DFT results

## Sc₂LaO₄(130) surface in Cmcm, #63
DFT-r2SCAN results
molecular CH₄ adsorption energy (DFT, r2SCAN): -0.19 eV

## In₆Pd₄RhLi₅(110) surface in F4̄3m, #216
DFT-r2SCAN results
molecular CH₄ adsorption energy (DFT, r2SCAN): -0.15 eV

## Sr2Ge in P-62m, (10-10) surface
DFT-r2SCAN results
molecular CH₄ adsorption energy (DFT, r2SCAN): -0.12 eV

## AlCo₅Zr₄Y₈(010) surface in Immm, #71
DFT-r2SCAN results
molecular CH₄ adsorption energy (DFT, r2SCAN): -0.24 eV

## RuPaY₂(010) surface in Pnma, #62
DFT-r2SCAN results
molecular CH₄ adsorption energy (DFT, r2SCAN): -0.14 eV

## corundum-type Ti2O3 in R-3c, (01-12) surface
DFT-r2SCAN results
molecular CH₄ adsorption energy (DFT, r2SCAN): -0.21 eV

## Zn₂Si₅O₁₂(100) surface in P2, #3
DFT-r2SCAN results
molecular CH₄ adsorption energy (DFT, r2SCAN): -0.18 eV

## tetragonal STO(001) surface
DFT-r2SCAN results
molecular CH₄ adsorption energy (DFT, r2SCAN): -0.27 eV

## ThSi (thorium monosilicide) in Cmcm, #63, (010) face
DFT-r2SCAN results
molecular CH₄ adsorption energy (DFT, r2SCAN): -0.09 eV

## RhBi4 in Fddd, (111) surface
DFT-r2SCAN results
molecular CH₄ adsorption energy (DFT, r2SCAN): -0.19 eV

## GaIrLa(101) surface in Pnma, #62
DFT-r2SCAN results
molecular CH₄ adsorption energy (DFT, r2SCAN): -0.18 eV

## YNi2 in P6/mmm, (11-22) surface
DFT-r2SCAN results
molecular CH₄ adsorption energy (DFT, r2SCAN): -0.23 eV

## Nd6O7Se2 in P-3m1, (01-13) surface
DFT-r2SCAN results
molecular CH₄ adsorption energy (DFT, r2SCAN): -0.21 eV

## HfTi4O10 in P-421m, (110) surface
DFT-r2SCAN results
molecular CH₄ adsorption energy (DFT, r2SCAN): -0.37 eV

## La5Bi3 in P63/mcm, (0001) surface
DFT-r2SCAN results
molecular CH₄ adsorption energy (DFT, r2SCAN): -0.16 eV

## TiSr₄O₆(112̄0) surface in R3̄c, #167
DFT-r2SCAN results
molecular CH₄ adsorption energy (DFT, r2SCAN): -0.18 eV

## Cs₈Mo₃O₁₆As(100) surface in P1̄, #2
DFT-r2SCAN results
molecular CH₄ adsorption energy (DFT, r2SCAN): -0.11 eV

## Ga₄Ni₅Co₂Sb₄(001) surface in C2/m, #12
DFT-r2SCAN results
molecular CH₄ adsorption energy (DFT, r2SCAN): -0.07 eV

## V₁₃TaS₂₆(001) surface in P3̄, #147
DFT-r2SCAN results
molecular CH₄ adsorption energy (DFT, r2SCAN): -0.25 eV

## TiSi₃₉C₄₀(010) surface in Pm, #6
DFT-r2SCAN results
molecular CH₄ adsorption energy (DFT, r2SCAN): -0.09 eV

## ScNb2O6 in P21/c, (11-1) surface
DFT-r2SCAN results
molecular CH₄ adsorption energy (DFT, r2SCAN): -0.28 eV

## Ni₂B (dinickel boride) in Fm3̄m, #225, (111) face
DFT-r2SCAN results
molecular CH₄ adsorption energy (DFT, r2SCAN): -0.09 eV

## Fe₂Ta₁₃(110) surface in Pnnm, #58
DFT-r2SCAN results
molecular CH₄ adsorption energy (DFT, r2SCAN): -0.29 eV

## Rh₅Ge₃(041) surface in Pbam, #55
DFT-r2SCAN results
molecular CH₄ adsorption energy (DFT, r2SCAN): -0.18 eV

## ThIr2As in Cmcm, (131) surface
DFT-r2SCAN results
molecular CH₄ adsorption energy (DFT, r2SCAN): -0.28 eV

## Al₄LaC₃N(201) surface in C2/m, #12
DFT-r2SCAN results
molecular CH₄ adsorption energy (DFT, r2SCAN): -0.19 eV

## In₄Se₃S(112̄0) surface in P6₃mc, #186
DFT-r2SCAN results
molecular CH₄ adsorption energy (DFT, r2SCAN): -0.16 eV

## AlGa₂Hf(112) surface in I4̄m2, #119
DFT-r2SCAN results
molecular CH₄ adsorption energy (DFT, r2SCAN): -0.15 eV

## GaPtTb(101) surface in Pnma, #62
DFT-r2SCAN results
molecular CH₄ adsorption energy (DFT, r2SCAN): -0.27 eV

## SnHgAg₂Te₃S(010) surface in Cm, #8
DFT-r2SCAN results
molecular CH₄ adsorption energy (DFT, r2SCAN): -0.12 eV

## Ir₇Mg₄As₆(111) surface in Im3̄m, #229
DFT-r2SCAN results
molecular CH₄ adsorption energy (DFT, r2SCAN): -0.10 eV

## Ga₅ZnHfP₇(101) surface in C222, #21
DFT-r2SCAN results
molecular CH₄ adsorption energy (DFT, r2SCAN): -0.64 eV